DFT results

- reaction Mo(CH3NCH2)(N(CH3)2)* → Mo(N(CH3)2)* + CH3NCH2* on Si-terminated Mo5Si3(110): r2SCAN+rVV10//rev-vdW-DF2 (remark: the same calculation in rev-vdW-DF2 missed its lab check) ETS − EIS, with the adsorbed reactant as initial state 1.04 eV
- a 4-atom Au cluster on bare InP(110), lowest form found, unreacted with the surface: r2SCAN+rVV10 (remark: this method missed its lab check; rests on an intact structure that is metastable against reacting with the surface; the flat form isn't level) energy released per atom when isolated adatoms aggregate into the cluster (positive if exothermic) 0.58 eV, detachment energy of one atom to an isolated adatom 0.72 eV, energy per atom relative to the bulk metal 0.62 eV, binding energy per atom relative to free atoms (positive = bound) 3.20 eV, reaction energy for dissociation into adsorbed fragments of 2 and 2 atoms 0.13 eV